DFT results

PET-OMAD-S+D3(BJ) (machine-learned potential) run on Sb4Se3Te3 (space group P-1), Bi substituting for Se (6-fold site), 1 in 9 finished: energy of substitution = 1.17 eV
PBE run on B2TaNbO8 (space group I-4m2), W substituting for Ta, 1 in 4 finished: energy of substitution = 3.81 eV
PBEsol run on gamma-copper iodide (space group F-43m), iodine-site sulfur (S_I), 1 in every 16 substituted finished: energy of substitution = -0.03 eV
r2SCAN run on C3 Nb2 Ta3 V1 (space group P3m1), niobium-site titanium (Ti_Nb) (site 1 of 2), 1 in every 8 substituted finished: energy of substitution = -0.29 eV
SCAN run on rock-salt TiN (space group Fm-3m), S substituting for N, 1 in 16 (remark: doubtful: it includes the strain energy of another functional's geometry) finished: energy of substitution = 3.16 eV
PET-OMat-S+D3(BJ) (machine-learned potential) run on ordered W0.5Mo0.5S2 (space group P-6m2), molybdenum-site antimony (Sb_Mo), +2% biaxial strain in the (0001) plane, 1/4 doping finished: energy of substitution = 5.09 eV
optB88-vdW run on C2 Hf1 Nb1 (space group P3m1), carbon-site nitrogen (N_C), 1 in every 18 substituted (remark: doubtful: it includes the strain energy of another functional's geometry) finished: energy of substitution = -1.93 eV
PBE run on ordered Sn0.2Si0.8C (space group Cm), carbon-site nitrogen (N_C) (site 5 of 5), 1 in every 15 substituted finished: energy of substitution = -0.21 eV
PBE run on SiC (space group P3m1), P substituting for C (site 2 of 5), 1 in 20 (remark: doubtful) finished: energy of substitution = 2.47 eV
MACE-MPA-0+D3(BJ) (machine-learned potential) run on ordered In0.5Al1.5O3 (space group R3), aluminum-site germanium (Ge_Al) (site 1 of 3), 1 in every 12 substituted finished: energy of substitution = 4.46 eV
r²SCAN+rVV10 run on ordered CdS0.75Se0.25 (space group Pmm2), cadmium-site manganese (Mn_Cd) (next to 4 S), 1 in every 16 substituted (remark: doubtful: it includes the strain energy of another functional's geometry) finished: energy of substitution = -0.59 eV
PBEsol run on Mg1 Ru1 Sn4 (space group I4/mcm), ruthenium-site platinum (Pt_Ru), 1 in every 4 substituted finished: energy of substitution = 0.23 eV
LDA run on cadmium chromium sulfide (CdCr2S4) (space group I4_1/amd), cadmium-site copper (Cu_Cd), 1 in every 4 substituted finished: energy of substitution = 0.43 eV
r2SCAN run on sodium lanthanum titanate (NaLaTi2O6) (space group I-42m), sodium-site lithium (Li_Na), 1 in every 4 substituted finished: energy of substitution = 0.28 eV
PBEsol run on Al1 I1 Mg2 N2 (space group I-4m2), magnesium-site lithium (Li_Mg) (4-fold site), 1 in every 10 substituted finished: energy of substitution = 2.04 eV
LDA run on C1 N5 Ti6 (space group P-1), nitrogen-site phosphorus (P_N) (site 1 of 3), 1 in every 10 substituted (remark: doubtful: it includes the strain energy of another functional's geometry) finished: energy of substitution = 4.62 eV
PET-OMAD-S (machine-learned potential) run on orthorhombic lanthanum scandate, lanthanum-site bismuth (Bi_La), 1 in every 8 substituted finished: energy of substitution = 3.84 eV
optB86b-vdW run on Mo1 Se4 Ta1 (space group P-6m2), selenium-site arsenic (As_Se) (next to 3 Mo), 1 in every 16 substituted (remark: doubtful: it includes the strain energy of another functional's geometry) finished: energy of substitution = 1.27 eV
MACE-MPA-0 (machine-learned potential) run on C3 Hf1 Ti2 (space group P-3m1), hafnium-site sodium (Na_Hf), 1 in every 4 substituted finished: energy of substitution = 6.35 eV
MACE-MPA-0 (machine-learned potential) run on Co2 Mo1 (space group I4_1/amd), molybdenum-site tantalum (Ta_Mo), -1.2% biaxial strain in the (001) plane, 1/8 doping finished: energy of substitution = -0.76 eV
PBE+D3 run on In1 Sb3 Se2 Te4 (space group P1), selenium-site phosphorus (P_Se) (next to 1 In and 2 Sb), 1 in every 6 substituted (remark: doubtful: it includes the strain energy of another functional's geometry) finished: energy of substitution = 1.28 eV
optB88-vdW run on alpha-GeTe (space group R3m), As substituting for Te, under +1% of biaxial strain in the (0001) plane, 1 in 16 (remark: doubtful: it includes the strain energy of another functional's geometry) finished: energy of substitution = 0.83 eV
PBEsol+D3(BJ) run on Hg2 Te3 Zn1 (space group Cm), zinc-site cadmium (Cd_Zn), 1 in every 5 substituted (remark: doubtful: it includes the strain energy of another functional's geometry) finished: energy of substitution = 0.10 eV
r2SCAN run on Cd1 Ga2 Ge1 N4 (space group I-4), cadmium-site indium (In_Cd), +1.5% biaxial strain in the (001) plane, 1/4 doping (remark: doubtful: it includes the strain energy of another functional's geometry) finished: energy of substitution = 0.38 eV
r2SCAN run on Al5 B1 N4 P2 (space group P3m1), phosphorus-site selenium (Se_P) (3-fold site), 1 in every 8 substituted (remark: doubtful: it includes the strain energy of another functional's geometry) finished: energy of substitution = 1.46 eV
PBE run on K1 La1 O6 Ti2 (space group Pmm2), oxygen-site phosphorus (P_O) (site 4 of 4), 1 in every 24 substituted (remark: doubtful: it includes the strain energy of another functional's geometry) finished: energy of substitution = 7.55 eV
revTPSS run on ordered Ge1.5Si1.5N4 (space group P-6), silicon-site antimony (Sb_Si), 1 in every 6 substituted (remark: doubtful: it includes the strain energy of another functional's geometry) finished: energy of substitution = 6.14 eV
MACE-MPA-0 (machine-learned potential) run on Al1 Mg1 (space group R-3m), aluminum-site tin (Sn_Al), 1 in every 16 substituted finished: energy of substitution = -0.20 eV
PET-MAD-S 1.6 (machine-learned potential) run on As2 Ga2 In1 P1 (space group Cm), phosphorus-site silicon (Si_P), 1 in every 5 substituted finished: energy of substitution = 1.51 eV
PBEsol run on Br4 Cu2 Hg1 (space group I-42m), mercury-site silver (Ag_Hg), 1 in every 5 substituted finished: energy of substitution = 0.14 eV
r2SCAN run on monoclinic InGaO3 (space group C2/m), gallium-site zinc (Zn_Ga), 1 in every 6 substituted (remark: doubtful: it includes the strain energy of another functional's geometry) finished: energy of substitution = 3.29 eV
PET-MAD-S 1.6 (machine-learned potential) run on Hg1 P4 (space group P2_1/c), phosphorus-site sulfur (S_P) (next to 2 P), 1 in every 24 substituted finished: energy of substitution = 0.32 eV